Task: estimate the DFT-HSE06 result for Cd3Hg2Zn3S8 (P3m1) (-3% biaxial strain in (0001), no Poisson relaxation).
Answer: computed E_g^dir 1.630 eV, E(ε) − E(0) 19.37 meV atom⁻¹ and average in-plane stress (tensile positive) -4.666 GPa

Q: What does DFT-HSE06 give for NbAgRu (P63/mmc)?
A: The density of states N(E) averaged over approximately E_F ± 0.2 eV is 0.779 states/eV per atom.

Q: What does evGW0@r²SCAN give for Hf2Se4IBr3 (P1)?
A: The computed electronic band gap is 2.78 eV.

Task: estimate the DFT-PBEsol result for LiCaCoH6 (F-43m) (+1% biaxial strain in the (110) plane).
Answer: static relative permittivity 11.7

Q: What does optB88-vdW give for PbSnTe2 (R3m) (+1.2% strain applied along the [1-100] axis)?
A: The E(ε) − E(0) is 0.533 meV atom⁻¹ and the uniaxial stress (tension positive) is 0.415 GPa.

Task: estimate the AM05 result for A15 Nb3Ir (biaxially strained by +1% in the (001) plane).
Answer: density of states N(E) averaged over approximately E_F ± 0.2 eV 0.673 states/eV per atom, E(ε) − E(0) 5.240 meV atom⁻¹ and average in-plane stress (tensile positive) 5.025 GPa

Task: estimate the DFT-r2SCAN result for Mo3Rh (Fm-3m) (remark: without LO-TO splitting).
Answer: ω_max(Γ) 183 cm⁻¹

Task: estimate the PBEsol+DMFT result for ScZrNiZn (P4mm).
Answer: largest local d moment surviving at long times in the paramagnet 0.075 Bohr magnetons, largest instantaneous d-shell magnetic moment 1.036 Bohr magnetons and quasiparticle mass enhancement 1.091

Task: estimate the DFT-PBEsol result for KNa2SbO4 (I-42m).
Answer: E_f -1.61 eV atom⁻¹

Task: estimate the HSEsol result for Zn5Se4Te (I-4m2) (biaxially strained by +2% in the (100) plane).
Answer: computed electronic band gap 1.72 eV

Q: What does AM05 give for Ga3SbN3As (P3m1)?
A: The density of states N(E) averaged over approximately E_F ± 0.2 eV is 0.231 states/eV per atom.

Q: What does DFT-r2SCAN give for CsLaIn2I6 (R3)?
A: The min. optical phonon freq. at Γ (imag. as negative) is 19.59 cm⁻¹, the orientationally averaged electronic relative permittivity ε_r,∞ is 4.039 and the n_∞ (orientational average) is 2.010.

Q: What does DFT-PBEsol give for RbCsAg3AuAs2 (Cm) (remark: without LO-TO splitting)?
A: The ω_max(Γ) is 298 cm⁻¹.

Task: estimate the DFT-PBEsol result for AgCuHgGeSe4 (I-4).
Answer: min. optical phonon freq. at Γ (imag. as negative) 25.06 cm⁻¹, isotropic average of the lattice thermal conductivity tensor at room temperature 0.994 W/m·K, κ_L along the c axis at room temperature 0.916 W/m·K and average lattice thermal conductivity of the isotopically pure crystal at room temperature 0.999 W/m·K

Q: What does r²SCAN+rVV10 give for Sr3Co2O6 (I4/mmm)?
A: The density of states N(E) averaged over approximately E_F ± 0.4 eV is 0.513 states/eV per atom, the near-E_F spin polarization is -69.95 % and the maximum atom-resolved spin moment is 2.450 Bohr magnetons.

Task: estimate the vdW-DF3-opt2 result for AuCu (Pm-3m).
Answer: density of states N(E) averaged over approximately E_F ± 0.2 eV 0.303 states/eV per atom

Task: estimate the OFR2 result for Bi4SeS3Te2 (Pm).
Answer: direction-averaged hole mass m_h (harmonic mean) 0.864 m_e

Task: estimate the DFT-r2SCAN result for BaPdSnSi2 (I4mm) (+1.5% shear strain between [001] and [110]).
Answer: min. optical phonon freq. at Γ (imag. as negative) 87.11 cm⁻¹

Q: What does DFT-PBEsol give for LiAgPb2I6 (R3) (under 2 GPa)?
A: The min. optical phonon freq. at Γ (imag. as negative) is 31.92 cm⁻¹, the orientationally averaged electronic relative permittivity ε_r,∞ is 6.954 and the n_∞ (orientational average) is 2.637.

Q: What does PET-OMAD-S (machine-learned potential) give for Sr3VPO8 (R3m) (under 2.5 GPa) (remark: without LO-TO splitting)?
A: The ω_max(Γ) is 1009 cm⁻¹.

Task: estimate the DFT-r2SCAN result for Ta4V4Al3Sn (P2/m).
Answer: mean atomic volume 15.9 Å³/atom

Q: What does DFT-PBEsol give for K2Li3I5 (C2/m)?
A: The electron effective mass m* is 0.30 m_e.

Q: What does MACE-MPA-0 (machine-learned potential) give for Ge3Si5 (R3m)?
A: The mean atomic volume is 21.4 Å³/atom.

Q: What does DFT-HSE06 give for LaY2Si6 (R-3m)?
A: The computed electronic band gap is 0.00 eV.

Task: estimate the DFT-PBEsol result for Pt5Sn (P-1).
Answer: density of states N(E) averaged over approximately E_F ± 0.4 eV 0.795 states/eV per atom

Q: What does r²SCAN+D3(BJ)-ATM give for Na2LiO3 (Cm) (remark: doubtful: it includes the strain energy of another functional's geometry)?
A: The E_f is -1.27 eV atom⁻¹.

Task: estimate the DFT-PBEsol result for alpha-germanium telluride (+0.5% strain applied along the [1-100] axis).
Answer: E(ε) − E(0) 0.155 meV atom⁻¹ and uniaxial stress (tension positive) 0.378 GPa

Task: estimate the PET-OMAD-S (machine-learned potential) result for In5Ga2Sb7 (I-4m2).
Answer: elastic constant C44 29.02 GPa, Voigt-Reuss-Hill Poisson ratio ν_VRH 0.288, Vickers hardness H_V from an empirical formula 3.207 GPa, longitudinal sound velocity v_l (polycrystalline) 3.549 km s⁻¹, transverse elastic wave velocity in the polycrystal 1.937 km s⁻¹ and Debye temperature from elastic wave velocities 200.9 K

In the lab, unstrained ZnS (β, F-43m) shows a band gap of 3.6 eV (0 K).
Q: What does r²SCANh give for 15R-zinc sulphide (R3m) (biaxially strained by -0.8% in the (0001) plane)?
A: The computed electronic band gap is 3.46 eV.

Q: What does r²SCAN+D3(BJ) give for BaCu2Al (R-3m) (+1.5% uniaxial strain along [0001])?
A: The density of states N(E) averaged over approximately E_F ± 0.2 eV is 0.471 states/eV per atom and the mean Fermi speed is 6.159 10⁵ m/s.

Q: What does DFT-HSE06 give for V3Cu2 (I4/mmm) (under 4 GPa)?
A: The density of states N(E) averaged over approximately E_F ± 0.2 eV is 0.507 states/eV per atom.

Q: What does DFT-PBEsol give for HfNbTa2Ge2 (Cmcm) (under 5 GPa)?
A: The density of states N(E) averaged over approximately E_F ± 0.4 eV is 0.464 states/eV per atom.